Computed values

(2×1)-reconstructed Si(100) surface with one H per dimer atom, of which 1.7 per nm² are then replaced with Cl, recoil ejection of SiCl from the surface, kick along the outward normal to the group SiCl as a whole, which has 3 Si-Si bonds to the surface and whose Si lies 1.95 Å below the highest atom, 1.18 nm² cell at 0 K by r2SCAN meta-GGA => mean d_Si-Si to the surface prior to the kick 2.37 Å, Si-Cl bond length within the group before the kick 2.08 Å, pre-recoil total Bader charge of the fragment -0.13 e